r²SCAN gives a C interstitial in c-In₂O₃ (charge +4) an on-site force constant of C (softest direction) of 22.1 eV/Å², an on-site force constant of C (intermediate direction) of 71.2 eV/Å² and an on-site force constant of C (stiffest direction) of 74.9 eV/Å².